beta-palladium dichloride (R-3, #148)
functional: rev-vdW-DF2
remark: has imaginary modes
energy of a Pnnm polymorph relative to this structure: 0.035 eV/atom
energy of a P21/c polymorph relative to this structure: 0.001 eV/atom